According to r2SCAN, ScHf2ZrAs4 [P2/m, No. 10] has a volume per atom of 20.0 Å^3/atom.
At the r2SCAN level, Y3GeSe2 [P-3m1] shows a mean Y Bader volume of 16.2 Å3, a mean Ge Bader volume of 34.1 Å3 and a mean Se Bader volume of 33.0 Å3.
According to r2SCAN, Ca2(SO3)(SO4) [P-1, No. 2] has a volume per atom of 13.1 Å^3/atom.
At the r²SCAN+rVV10 level, C10H10F2O4S2 [P-1, No. 2] shows a volume per atom of 9.8 Å^3/atom.